Simulation summary

We ran r²SCAN on Zr2PdAu3Al2 (P3m1) and found that its D(E$_{F}$) is 0.49 per eV per atom.
We ran r²SCAN on RuGd$_{2}$B$_{6}$ (Pbam) and found that its D(E$_{F}$) is 0.065 per eV per atom.
When Ba$_{3}$Si$_{5}$ (Cmcm) is calculated with r²SCAN, the D(E$_{F}$) is 0.44 per eV per atom.
When Ga$_{2}$PdFe (P4/mmm) is calculated with r²SCAN, the D(E$_{F}$) is 0.31 per eV per atom.
We ran r²SCAN on Ta5Mo4 (P-3m1) and found that its D(E$_{F}$) is 0.78 per eV per atom.
We ran r²SCAN on Al$_{4}$La$_{3}$Ge$_{6}$ (P$\bar{3}$m1) and found that its D(E$_{F}$) is 0.36 per eV per atom.
When Sn$_{3}$InMg$_{5}$ (P6$_{3}$/mcm) is calculated with r²SCAN, the D(E$_{F}$) is 0.36 per eV per atom.
When NiRh4Ir4 (I4/mmm) is calculated with r²SCAN, the D(E$_{F}$) is 1.18 per eV per atom.
When Al$_{8}$Co$_{4}$Hf (I4/mmm) is calculated with r²SCAN, the D(E$_{F}$) is 0.49 per eV per atom.
We ran r2SCAN+rVV10 on EuCeP$_{2}$ (R$\bar{3}$m) and found that its D(E$_{F}$) is 1.73 per eV per atom.
We ran r²SCAN on Ti6PtSn (Pm-3) and found that its D(E$_{F}$) is 1.00 per eV per atom.
When Al$_{8}$ZnRh$_{2}$ (C2/m) is calculated with r²SCAN, the D(E$_{F}$) is 0.21 per eV per atom.
When Zn$_{3}$Mg$_{6}$La$_{2}$ (P$\bar{6}$2m) is calculated with r²SCAN, the D(E$_{F}$) is 0.56 per eV per atom.
We ran r2SCAN+rVV10 on Bi$_{8}$Rh$_{3}$La$_{4}$ (P$\bar{4}$m2) and found that its D(E$_{F}$) is 0.71 per eV per atom.
We ran r²SCAN on AuCu$_{5}$BaP$_{2}$ (P4/mmm) and found that its D(E$_{F}$) is 0.22 per eV per atom.
When InVCo$_{2}$ (P4/mmm) is calculated with r²SCAN, the D(E$_{F}$) is 0.50 per eV per atom.